| crystal | system | method | remark | Fermi level, counted upwards from the conduction band minimum, at which the ion takes two electrons and parts into a neutral O vacancy and a distant ion (charge +1) [eV] |
|---|---|---|---|---|
| single F-for-O substitution in amorphous-phase Ga2O3 | O site originally coordinated by three Ga atoms at 1.85, 1.85 and 1.96 Å | hybrid DFT (HSE06) | a learned potential made the glass; not checked against measurements; one site in one model | -0.01 |
| F_O in amorphous In-Ga oxide (In:Ga = 1:2) | O site originally coordinated by three Ga atoms at 1.87, 1.88 and 2.04 Å | DFT (r2SCAN) | a learned potential made the glass; not checked against measurements; one site in one model; includes a lasting rearrangement of the glass | 0.85 |
| Cl_O in amorphous In-Zn oxide (In:Zn = 2:1) | at an O site with original In–O bond lengths of 2.05, 2.10, 2.20 and 2.34 Å | HISS | a learned potential made the glass; not checked against measurements; one site in one model | 0.61 |
| Cl on O's site in amorphous Ga-Zn oxide (Ga:Zn = 1:2) | at an O site originally bonded to Ga at 1.86 Å, Ga at 1.88 Å, Zn at 1.96 Å | DD-PBE0 | a learned potential made the glass; not checked against measurements; one site in one model; includes a lasting rearrangement of the glass | -0.49 |
| fluorine-on-oxygen substitutional defect in amorphous indium-gallium-zinc oxide (In:Ga:Zn molar ratio of 2:1:1) | O site, d(Ga–O) = 1.83, 1.88 Å and d(In–O) = 2.12 Å in the defect-free cell | HISS | a learned potential made the glass; not checked against measurements; one site in one model | 0.28 |
| F on O's site in amorphous In-Zn oxide (In:Zn = 5:1) | mean over sites | HISS | a learned potential made the glass; not checked against measurements; the sites that gave a value needn't be typical; some of the neutral vacancies are shallow in r2SCAN, and may ionise in a larger cell | 0.87 |
| F on O's site in amorphous InGaZnO4 of low density (5.53 g/cm³) | at an O site originally bonded to Ga at 1.90 Å, In at 2.25 Å, In at 2.25 Å, In at 2.32 Å | DD-PBE0 | a learned potential made the glass; not checked against measurements; one site in one model | -0.82 |